Simulation summary

Crystal  Space group  Theory  Remark  Result
triclinic CdAlInSeTe₃  No. 1  DFT (LDA)  -  mh* (harmonic average over directions) 0.252 mₑ; E_mix (ref. CdAl₂SeTe₃ and CdIn₂SeTe₃, both P1) -3.038 meV per atom
CaSc2SnO6  R3  DFT (LDA)  -  mh* (harmonic average over directions) 2.813 mₑ
Mg2AuGaS4  I-42m  HLE16  -  mh* (harmonic average over directions) 2.874 mₑ
monoclinic PbMg₄S₃Se₂  No. 12  DFT-r2SCAN  -  mh* (harmonic average over directions) 0.462 mₑ
orthorhombic Pd₃MgO₆  No. 65  DFT-r2SCAN  doubtful  mh* (harmonic average over directions) 1.477 mₑ
monoclinic In₃Al₃P₅As  No. 8  PBEsol+D3  -  mh* (harmonic average over directions) 0.298 mₑ
orthorhombic AlGa₃P₂AsSb  No. 25  PBEsol+D3(BJ)-ATM+SOC  doubtful  mh* (harmonic average over directions) 0.165 mₑ
orthorhombic Ga₃BP₄  No. 38  v2-sregTM  -  mh* (harmonic average over directions) 0.244 mₑ
tetragonal Ag₂Bi₂O₂SSe  No. 99  DFT-r2SCAN  -  mh* (harmonic average over directions) 0.468 mₑ
trigonal LiSrTlCl₆  No. 149  r²SCAN+D4  -  mh* (harmonic average over directions) 1.430 mₑ
triclinic Cu₂CdSiSeSTe₂  No. 1  HISS  -  mh* (harmonic average over directions) 0.306 mₑ; Voigt–Reuss–Hill shear modulus 27.10 GPa; E_Hill 70.75 GPa; maximum zone-centre vibrational frequency of the computational cell 482.8 cm⁻¹; E_mix (ref. Cu₂CdSiS₂Te₂ and Cu₂CdSiSe₂Te₂, both C2) 0.716 meV per atom; VRH Poisson's ratio 0.305
monoclinic SbSAt  No. 11  LDA+SOC  -  mh* (harmonic average over directions) 0.115 mₑ
trigonal RbSrSbCl₆  No. 149  r²SCAN+rVV10  doubtful  mh* (harmonic average over directions) 2.755 mₑ
trigonal LiCdBiF₆  No. 143  optB88-vdW  -  mh* (harmonic average over directions) 1.726 mₑ
rhombohedral Ga₂Al₂BAs₅  No. 160  r²SCAN+rVV10  -  mh* (harmonic average over directions) 0.154 mₑ
orthorhombic Cd₂Mg₂SeTe₃  No. 25  TASK  -  mh* (harmonic average over directions) 0.645 mₑ